Calculated properties

Compound & Symmetry & Case & Functional & Remark & Result \\
\hline
4H-silicon carbide & P6_3mc, #186 & interstitial O atom adjacent to an interstitial O atom (O_i–O_i), 4H polytype, charge +1, spin 1/2, about Cs symmetry, nucleus: Si with 2 O at 1.58 to 1.70 Å and 2 C at 1.78 Å, 2.61 Å from the atom with the most spin & DFT-HSE06 & this charge is never the stable one; the isotropic part lacks core polarization & isotropic HFCC of ²⁹Si -18.9 MHz; axial component b of the ²⁹Si hyperfine tensor (A∥ = a + 2b) -5.23 MHz \\
amorphous InZnO_x (In/Zn = 1/1) & - & O atom (bonded to 2 In and 1 Zn; to 2 In and 2 Zn without the defect; 3.07 Å from the defect) at an O vacancy (charge 0; the missing O was bonded to 1 In and 3 Zn; nearest metals Zn at 1.4 Å, Zn at 1.8 Å, Zn at 1.9 Å, In at 2.3 Å and Zn at 3.0 Å) & DFT-r2SCAN & such values missed their lab check; a learned potential made the glass & nuclear quadrupole coupling constant C_Q of ¹⁷O 3.28 MHz; quadrupolar asymmetry parameter η_Q 0.68 \\
bond scission of adsorbed AlBr3 that gives AlBr2* and Br* on molybdenum (111) & - & - & rev-vdW-DF2 & this method missed its lab check & E_TS − E_IS, with the adsorbed reactant as initial state 0.18 eV; apparent activation barrier, referenced to the gas-phase reactant -4.01 eV \\
(101) surface of α-cristobalite SiO2 with 4.9 Q³ silanols per nm² & - & reaction O-AlMe(OiPr)* + NH2 → O-Al(OiPr)(CH2)* + NH3 (hydrogen abstraction by a radical; following O-H* + AlMe2(OiPr) → O-AlMe(OiPr)* + CH4; the grafted Al is bonded to one O and one OH of the surface), 1.63 nm² cell & RPBE//r2SCAN+rVV10 & not checked against measurements; a lower path may exist; depends by tenths of an eV on whether the radical is hydrogen-bonded; depends on whether the radical takes a hydrogen bond & energy barrier relative to the adsorbed reactants 0.20 eV; energy of the activated complex with the isolated reactants taken as zero 0.20 eV; reverse activation barrier E_a,r with respect to the adsorbed products 0.88 eV; maximum rise in energy from any state to a later one on the full reaction and desorption profile 0.33 eV \\